Compound & Symmetry & System & Functional & Remark & Result \\
\hline
wurtzite AlN co-doped with Sr (8.33% of cation sites) and Ti (8.33% of cation sites) & - & 0 GPa, Al$_{40}$Sr$_4$Ti$_4$N$_{48}$ quasirandom supercell, single configuration, one polar domain & HSE06 & the same calculation in r2SCAN+rVV10 missed its lab check & d33 piezoelectric coefficient 7.0 pm/V; d31 piezoelectric coefficient -2.8 pm/V; d15 piezoelectric coefficient -3.5 pm/V; d$_{33,f}$ with in-plane substrate clamping, along c 4.95 pm/V \\
Mo(CO)6 adsorbed on bare InP(110) & - & coverage 0.68 per nm², intact & rev-vdW-DF2//r2SCAN+rVV10 & the same calculation in r2SCAN+rVV10 missed its lab check & adsorption energy E$_{ads}$ (negative = exothermic) -0.46 eV \\
non-crystalline Al$_2$O$_3$ with an areal fluorine density of 7.2 atoms nm⁻² & - & reaction [C6H7N]* + MoO2Cl2 → [C6H7N]·MoO2Cl2 at a full inhibitor layer of aniline (bound by aniline → aniline*; 0.9 per nm²), 1.11 nm² periodic slab, gas held at 10 Pa & transition-state theory on rev-vdW-DF2//r2SCAN+rVV10 & not checked against measurements; one patch of a glass that a learned potential made; the slab has a lower form; with estimated vibrations & k$_B$ T² d ln k/dT for the reaction from the adsorbed state at 400 °C 1.40 eV; lg(k/s⁻¹) for the reaction starting from the adsorbed state, 400 °C 2.7; log10 of the reverse rate constant in s⁻¹ at 400 °C 12.7; E$_a$ for desorption of the gaseous product (Arrhenius, 400 °C) 0.74 eV; log10 of the desorption rate constant of the gaseous product in s⁻¹ at 400 °C 12.8; log10 of the reaction probability at 400 °C -9.6 \\
α-cristobalite SiO2(101) with 4.9 single silanols per nm² & - & etch step (*O)2SiF2 + NH3(g) → (*O)SiF2(NH2) + *OH (NH3 breaking the Si-O back bond; once the site has reacted with 1 HF), 1.63 nm² cell & transition-state theory on RPBE//r2SCAN+rVV10 & r2SCAN+rVV10 missed its lab check on barriers & log10 of the reaction rate per free site in s⁻¹ from the gas phase at 1 Torr and 25 °C -18.9; log10 of the reaction rate per free site in s⁻¹ from the gas phase at 1 Torr and 250 °C -10.0; log10 of the reaction rate per free site in s⁻¹ from the gas phase at 1 Torr and 600 °C -5.2; log10 k (k in s⁻¹, reaction from the adsorbed state, 25 °C) -14.1; log10 k (k in s⁻¹, reaction from the adsorbed state, 250 °C) -3.0; log10 k (k in s⁻¹, reaction from the adsorbed state, 600 °C) 2.9 \\
gas-phase reaction Hf(CH3)2Cp2 + cyclo[NHSiH2NHSiH2] → Hf(cyclo[NSiH2NHSiH2])(CH3)2Cp + CpH & - & second reactant: a molecular model of a silazane ring of two Si; surface modeled: silicon nitride & r2SCAN-D4//ωB97X-D3(BJ) & not checked against measurements; a structure keeps a stray imaginary mode & ΔH$_{rxn}$ at 298 K 53.3 kJ mol⁻¹ \\
Al–F bond cleavage (Al(N(CH$_3$)$_2$)2F* → Al(N(CH$_3$)$_2$)2* + F*) on the Al/Co termination of CoAl(110) & - & - & RPBE//rev-vdW-DF2 & this method puts whole depositions too far uphill & reaction energy with each species adsorbed separately 0.91 eV \\
first transition state in the aqueous cleavage of the Si-O bond of Si(OH)3-OB(OH)2 (a cluster model of borosilicate glass) by H3PO4 & - & 3 further explicit waters, etchant at 1 mol/L, associative path; at this point: Si-O forms & ωB97M-V/SMD//B3LYP-D4 & - & WBI(Si–O_leaving) 0.63; IAO charge on the central Si atom 1.92 e; net atomic charge of the leaving O from IAO population analysis -0.88 e; WBI(Si–O, forming) 0.22 \\
cubic germanium & Fd$\bar{3}$m & Zn_Ge at the 90° Shockley partial, Burgers vector 1/6⟨112⟩, line along ⟨110⟩, glide plane (111), core structure: glide set, with the double-period reconstruction, one defect per 16.1 Å of line & HSE06 on r2SCAN geometries & not checked against measurements; an electronic state is unsure & stable q (core site, E$_F$ − E$_V$ = E$_g$/2) -2 e; most stable charge state in the bulk with the Fermi level at mid-gap -2 e; core-site defect level (0/-2) above bulk E$_v$ 0.15 eV \\
gaseous SiCl(OSiH3) & - & name: chloro(siloxo)silicon & ωB97M-V//ωB97X-D3(BJ) & - & Si 3s component of the MO emptied upon vertical ionization 38 %; Si 3p component of the MO emptied upon vertical ionization 29 %; Cl 3p component of the MO emptied upon vertical ionization 24 %; O 2p component of the MO emptied upon vertical ionization 5 %; RMS radius of the vertically ionized orbital 1.8 angstrom \\
gas-phase dissociative ionization e⁻ + Sn(acac) → Sn + acac⁺ (rearranged) + 2 e⁻ & - & acac: acetylacetonato & ωB97M-V//ωB97X-D3(BJ) & not checked against measurements; an atom's spin-orbit lowering may be too small & thermochemical threshold at 0 K 11.83 eV \\
clean Si(001)-(2×1) with a top layer of As & - & reaction Sb2(g) → Sb2* (adsorption of a growth species), 2.36 nm² simulation cell & ωB97M-V//r2SCAN+rVV10 & not checked against measurements; includes a rearrangement of the surface; its electronic state is in doubt & reaction energy for adsorption (negative if exothermic) -2.58 eV \\
the reaction SiH2Cl* → SiH2* + Cl* on Si-terminated tetragonal WSi2(112) & - & - & rev-vdW-DF2 & not checked against measurements & reaction energy with each species adsorbed separately -0.52 eV \\
clean Mo(110) & - & reaction MoO2Cl2 → MoO2Cl2* (between the inhibitors) at a full inhibitor layer of trimethoxy(propyl)silane (bound by Si(nPr)(OMe)3 → SiC5H13O2* + CH2O* + ½ H2; 2.0 per nm²), 1.54 nm² periodic slab model & optB88-vdW//r2SCAN+rVV10 & not checked against measurements & energy of the adsorbed products relative to the separated reactants -3.64 eV \\
decomposition of surface-bound RuO(CH$_2$CHCHCH$_2$) to surface-bound Ru(CH$_2$CHCHCH$_2$) and oxygen adatom on Ru(10$\bar{1}$1) & - & - & rev-vdW-DF2 & this method puts whole depositions too far uphill & reaction energy with each species adsorbed separately -0.24 eV \\
delta-TaN & Fm-3m & r2SCAN structure & HSE06 & the lattice has imaginary phonons at 295 K in one or more functionals & ρλ at constant λ 4.62 ×10⁻¹⁶ Ω m² \\
gaseous ZrEt4 & - & name: tetraethylzirconium & ωB97M-V//ωB97X-D3(BJ) & - & C 2p component of the MO emptied upon vertical ionization 63 %; Zr 4d component of the MO emptied upon vertical ionization 19 %; H 1s component of the MO emptied upon vertical ionization 10 %; RMS radius of the vertically ionized orbital 1.6 angstrom \\